Within DFT (r2SCAN), monoclinic ordered Y3PTe0.5S1.5 (C2/m, No. 12) is found to have a reflectance at 450 nm of 17 %, a reflectance at 550 nm of 12 %, a reflectance at 633 nm of 37 % and a reflectance at 650 nm of 43 %. rhombohedral Li4Ce3Se8 (R-3m, No. 166) was studied in r2SCAN + spin-orbit coupling, where its valence-band spin splitting equals 0.00 meV, its k-linear spin-splitting coefficient of the valence band equals 0.00 eV Å, its conduction-band spin splitting equals 0.00 meV and its spin-splitting strength α in the conduction band equals 0.00 eV Å.